Task: estimate the r2SCAN result for a Hf_{In}-v_{Ga} pair in monoclinic indium gallium zinc oxide (InGaZnO4) (space group P2/m) (modeled as an ordered alloy) (remark: Hf_In–v_Ga can rearrange into a lower defect).
Answer: trap level E_t − E_v (−1/−2) 0.69 eV

Q: What does HSE06 give for F on Te's site in CsNaTe (space group P4/nmm)?
A: The trap level E_t − E_v (+1/0) is 2.27 eV and the trap depth E_c − E_t (+1/0) is 0.63 eV.

Q: What does r2SCAN+rVV10 with HSE06 band edges give for the point defect In_{Cd} in trigonal ordered Cd0.5Zn0.5Te (space group P3m1)?
A: The trap level E_t − E_v (+1/−1) is 1.55 eV and the trap depth E_c − E_t (+1/−1) is 0.14 eV.

Q: What does HSE06 give for Cu vacancy in Cu2HgSnSe3S (space group Cm)?
A: The trap level E_t − E_v (0/−1) is 0.07 eV and the trap depth E_c − E_t (0/−1) is 0.34 eV.

Q: What does r2SCAN with HSE06 band edges give for the point defect S_{i} in monoclinic Dy2OS2 (space group P21/c) (remark: further charges may be stable; 4f levels left out)?
A: The trap level E_t − E_v (+2/0) is 0.48 eV, the trap depth E_c − E_t (+2/0) is 3.06 eV, the trap level E_t − E_v (0/−2) is 2.55 eV and the trap depth E_c − E_t (0/−2) is 1.00 eV.

Task: estimate the HSE06 result for F on O's site in K2TeO3 (space group P-3).
Answer: trap level E_t − E_v (+1/−1) 3.10 eV and trap depth E_c − E_t (+1/−1) 1.66 eV

Task: estimate the r2SCAN with HSE06 band edges result for the point defect H_{i} in hexagonal calcium zinc oxysulfide (CaZnOS) (space group P63mc).
Answer: trap level E_t − E_v (+1/−1) 2.73 eV and trap depth E_c − E_t (+1/−1) 1.31 eV

Q: What does HSE06 give for the point defect Br_{Se} in monoclinic lanthanum diselenide (LaSe2) (space group P21/c) (at (0.13, 0.74, 0.13) on a 4e lattice site) (remark: further charges may be stable)?
A: The trap level E_t − E_v (+1/0) is 0.68 eV and the trap depth E_c − E_t (+1/0) is 0.00 eV.

Q: What does HSE06 give for the point defect Sr_{Ag} in triclinic Ag2VO2(AsO4) (space group P-1) (2i site at (0.31, 0.6, 0.65)) (remark: further charges may be stable)?
A: The trap level E_t − E_v (+1/0) is 1.98 eV and the trap depth E_c − E_t (+1/0) is 0.92 eV.

Q: What does r2SCAN+rVV10 with HSE06 band edges give for the point defect P_{Te} in zinc-blende cadmium(II) telluride (space group F-43m)?
A: The trap level E_t − E_v (0/−1) is 0.07 eV and the trap depth E_c − E_t (0/−1) is 1.50 eV.
When CdTe (F-43m) is measured, the defect level above the valence band is 68.2 meV (for P, acceptor on Te site, 1s3/2 ground state) and the defect level above the valence band is 68.2 meV (for P, acceptor, Te site, photoluminescence).

Q: What does r2SCAN with HSE06 band edges give for the point defect C_{B} in alpha-elemental boron (space group R-3m) (site multiplicity 18, Wyckoff letter h, frac. coords 0.12 0.88 0.39) (remark: further charges may be stable)?
A: The trap level E_t − E_v (+1/0) is 1.77 eV and the trap depth E_c − E_t (+1/0) is 0.33 eV.
When B (beta-rhombohedral, R-3m) is measured, the defect level below the conduction band is 0.32 eV (single crystal, for C, donor).

Task: estimate the r2SCAN result for a N_{O}-v_{Zn} pair in wurtzite zinc monoxide (space group P63mc) (remark: N_O–v_Zn can rearrange into a lower defect).
Answer: trap level E_t − E_v (+1/−2) 0.80 eV